Computed values

* AbC/AcB structure of antiparallel (AP) bilayer PtS2, sites labeled bottom to top, uppercase for anions, external vertical electric field D/ε0, upward taken as positive, frozen geometry: rev-vdW-DF2 (remark: not checked against measurements) out-of-plane electronic polarizability per area over ε0 (slope of the potential step against the field) 9.27 Å
* a-In–Ga–Zn–O with cation ratio In:Ga:Zn = 5:1:6, O atom (bonded to 2 In and 1 Zn; 3.00 Å from the defect) at interstitial H (charge +1; as a hydroxyl; nearest metals Zn at 2.6 Å, In at 2.7 Å, In at 2.7 Å, In at 2.9 Å and Zn at 2.9 Å): r2SCAN (remark: not checked against measurements; a learned potential made the glass; without the cell's charged background, about 0.2 eV higher per unit of positive charge; with the core hole its sign may differ) initial-state O 1s binding-energy shift (relative to its element's mean in the defect-free film) -0.02 eV, initial-state O 1s binding-energy shift (relative to the same atom without the defect) 0.18 eV
* Zr5Sb3P (space group P63/mcm), relaxed using the r2SCAN functional: LAK product ρλ of resistivity and mean free path (constant mean free path, along a) 23.5 ×10⁻¹⁶ Ω m², product ρλ of resistivity and mean free path (constant mean free path, along c) 15.3 ×10⁻¹⁶ Ω m², product ρλ of resistivity and mean free path (constant mean free path, from the conductivity's mean over directions) 19.9 ×10⁻¹⁶ Ω m²
* NiSi (nickel monosilicide) (space group Pnma), V_{Ni}: r2SCAN + dilute-defect thermodynamics (remark: not checked against measurements) effective formation energy at low temperature (stoichiometric crystal) 1.38 eV
* cubic gallium arsenide, diffusion of interstitial Ti, path: the lowest for long-range travel, charge +2: r2SCAN migration barrier 1.32 eV
* vaporization of solid Nb2I10 to Nb2I10(g), crystalline molecular solid, P-1 symmetry, primitive-cell Z = 1: rev-vdW-DF2 (remark: this method missed its lab check on differences between like compounds; probably too high, as the crystal has no thermal expansion or disorder; the crystal's vibrations may need more k-points) sublimation entropy at 298 K and 1 bar 230 J/(mol K)
* one W atom adsorbed on 4% biaxially tensile-strained free-standing pristine monolayer 1H-MoS2, at the site where it adsorbs: r2SCAN+rVV10 Hirshfeld moment of W 0.00 μB, net spin moment 0 μB
* PhMe adsorbed on Mo(110): rev-vdW-DF2 (remark: this method missed its lab check) adsorption energy (negative if bound) -2.58 eV, formation energy (against CH4(g) and H2(g)) 4.30 eV
* gaseous MoClI⁺, quartet, cation of: chloroiodomolybdenum: ωB97X-D3(BJ) Mo-Cl distance 2.167 Å, Mo-I distance 2.469 Å, Cl-Mo-I angle 126 degrees
* indium antimonide-I, N_{i}: DD-RSH-CAM (remark: a lower state may be missing; this method missed its lab check) highest stable charge 1 e, lowest stable charge 0.00 e
* the gas-phase dissociation Si(tBu)F2 → SiF2 + tBu: ωB97M-V//ωB97X-D3(BJ) (remark: not checked against measurements) bond dissociation energy at 0 K 1.24 eV
* the gas-phase dissociation In(allyl)Me2 → In(allyl)Me + CH3: B2GP-PLYP-D3(BJ)//ωB97X-D3(BJ) (remark: not checked against measurements) bond dissociation energy at 0 K 2.57 eV
* wurtzite cadmium selenide, N_{Se}: HSE06 (remark: a lower state may be missing; not checked against measurements) zero phonon line (electron capture at charge 0) 1.18 eV, relaxation energy (electron capture at charge 0) 1.78 eV, mean phonon energy (electron capture at charge 0) 10 meV, lower bound on the Huang Rhys factor (electron capture at charge 0) 185.0, classical barrier to nonradiative capture (electron capture at charge 0) 0.05 eV
* otherwise H-covered Si(001)-2×1, band of the antisymmetric deformation of CH3 bonded to Ge (2 modes per cell) at the reacting site after the step SiH3CH3(g) → SiH3* + CH3* (at the two atoms of one dimer (bare Ge and bare Ge)), 2.4 nm² cell: r2SCAN+rVV10 (remark: the product may have lower forms) harmonic wavenumber (intensity-weighted mean) 1439 cm-1, harmonic wavenumber with D in place of H 1041 cm-1
* surface reaction SiF(ads) → F(ads) + Si(ads) on Ir(111): optB88-vdW//rev-vdW-DF2 (remark: not checked against measurements) reaction energy (each species adsorbed separately) 1.94 eV
* gas-phase dissociative ionization e⁻ + Ru(Me-amd)2(CO) → Ru(Me-amd)(CO)⁺ + Me-amd + 2 e⁻, Me-amd: N,N'-dimethylacetamidinato: PBE0-D3(BJ)//ωB97X-D3(BJ) (remark: not checked against measurements) thermochemical threshold energy at 0 K 9.94 eV